Computed values

- TiV5ZnGa (Cmmm): r²SCAN bulk modulus 130 GPa
- Hg3Cd4Te6I2 (Cm): r2SCAN+rVV10 bulk modulus 27 GPa
- Ti4Nb3Sn (Im-3m): r²SCAN bulk modulus 127 GPa
- magnesium selenide (Fm-3m): r²SCAN bulk modulus 27 GPa
- VMo2C2 (R-3m): GGA-PBEsol bulk modulus 300 GPa
- CaTiO2 (R-3m): r2SCAN+U bulk modulus 138 GPa
- LuMnAsTe (P4/nmm): r2SCAN+rVV10 bulk modulus 52 GPa
- Zr3Be4Si2 (P-62m): r²SCAN bulk modulus 137 GPa